Calculated properties

Within PBEsol, S on the Ti site at the (011) twin boundary in C54 TiSi2 (A = 1.13 nm² per solute, unit cell set with c > b > a) (remark: not checked against measurements) is found to have an E_seg,min (from a substitutional site in bulk TiSi2, negative if bound) of -0.76 eV.

Si substituting for Ti at the coherent interface of C54 TiSi2(001) with O-terminated α-quartz SiO2(0001) (substituting on the most compressed Ti site, one antisite atom per 0.59 nm², matched at 1:1 surface cells, rotated by 0.1°, SiO2 strained by -2.9% and -3.4%, with a the shortest axis and c the longest) was studied in r²SCAN (remark: not checked against measurements; an idealized interface, with no sites tried inside the SiO2; the antisite atom relaxes over 1 Å off that site), where its ΔE_seg from a substitutional site in bulk TiSi2 (negative = attractive) equals -3.47 eV.